With HSE06 + Boltzmann transport with a constant mean free path, we obtain for LiAuSn (P63/mmc) (r2SCAN structure) (remark: the same calculation in r2SCAN missed its lab check) a single-band carrier concentration at 295 K from the absolute value of the mean R$_{H}$ of 2.96 ×10²² cm⁻³ and a μ$_{H}$/λ at 295 K (mean free path λ in nm) of 1.57 cm2/V·s. Calculations on CsCl-type ZnRh (r2SCAN structure) with PBEsol + Boltzmann transport with a constant mean free path (remark: the same calculation in r2SCAN missed its lab check) yield a single-band carrier concentration at 295 K from the absolute value of the mean R$_{H}$ of 3.76 ×10²² cm⁻³ and a μ$_{H}$/λ at 295 K (mean free path λ in nm) of 2.28 cm2/V·s.